Calculated properties

Ni4La2Ge3As in P4mm; r2SCAN meta-GGA; V/N 17 Å3/atom
RuNbCa in P4/nmm; r2SCAN meta-GGA; unsigned quadrupole coupling constant (QCC) of Nb 57.8 MHz; highest NQR transition frequency for Nb 9.63 MHz; ruthenium electric field gradient (Vzz) -2.26 ×10²¹ V/m²; quadrupole asymmetry parameter for ruthenium 0.00; unsigned quadrupole coupling constant (QCC) of Ru 25.1 MHz; highest NQR transition frequency for Ru 7.53 MHz
WKRb2F6 in Fm-3m; r²SCAN+U; electron effective mass 0.52 m_0
FeMgCaNaSi4O12 in C2; r²SCAN+U shifted to the HSE06 gap; direct absorption edge (α = 1 μm⁻¹) 4.40 eV; calculated optical absorption onset relative to Eg 0.12 eV; direct absorption edge (α = 10 μm⁻¹) 4.96 eV; linear absorption coefficient (direct transitions, 589 nm) 0.00 per μm; maximum theoretical PV efficiency for a 0.5-micrometer-thick absorber (direct absorption only) 0.0 %